Simulation summary

Formula & Space group & Theory & Formation energy [eV per atom] \\
\hline
Zn8Zr & I4/mmm & r2SCAN meta-GGA & -0.1 \\
Ag3PS3 & P21/c & r2SCAN meta-GGA & -0.2 \\
AuCu2Zr3 & P4mm & r2SCAN meta-GGA & -0.2 \\
PdNi3ZrHf2As4 & Pm & r2SCAN meta-GGA & -0.8 \\
Cs2YCuBr6 & Fm-3m & r2SCAN+rVV10 & -1.8 \\
SnCuTi4N2 & P-6m2 & r2SCAN meta-GGA & -1.1 \\
Cm4VO4Se4 & C2/m & r2SCAN meta-GGA & -2.7 \\
TiV5 & Cmmm & r2SCAN meta-GGA & 0.0 \\
ThTl2Te3 & C2/m & r2SCAN+rVV10 & -0.9 \\
Sn2Al2Au7 & P-1 & r2SCAN meta-GGA & -0.2 \\
Tl4K3RbCl8 & R-3m & r2SCAN+rVV10 & -1.7 \\
BaNa2OTe & P4/mmm & r2SCAN+rVV10 & -1.7 \\
TaK7As4 & Pmn21 & r2SCAN+rVV10 & -0.6 \\
RbGdCuS3 & Cmcm & r2SCAN+rVV10 & -1.5 \\
Bi2Ag3RbCs2 & R-3m & r2SCAN+rVV10 & -0.3 \\
Ni2MgSc & P4/mmm & r2SCAN meta-GGA & -0.3 \\